Simulation summary

Q: What does r2SCAN with spin–orbit coupling give for Zr2Al4C5 in R-3m (remark: The undoped crystal's own electrons and holes change the coefficient by 10 μV/K or more up to 10²¹ per cm³ at 300 K, up to 10²¹ at 600 K and up to 10²¹ at 900 K, and the second set's often at heavier doping and lower temperature too. Those values, of which some even have their sign reversed, hang on the overlap, and on giving electrons and holes the same relaxation time. r2SCAN can close a real gap. HSE06 gives these bands no gap)?
A: The intrinsic Seebeck coefficient at 300 K is -3 μV/K, the intrinsic Seebeck coefficient at 600 K is -5 μV/K and the intrinsic Seebeck coefficient at 900 K is -7 μV/K.